Computed values

NaAg3O2 (space group Ibam), (010) surface, ending in half a plane of Ag over O; r2SCAN; Ag surface-atom displacement along the outward normal, referenced to the slab center -0.90 angstrom
CaMnF₆ (space group Fm3̄m, #225), (100)-oriented surface, outermost layer F, subsurface CaMnF₄; r2SCAN+U; F surface-atom displacement along the outward normal, referenced to the slab center 0.02 angstrom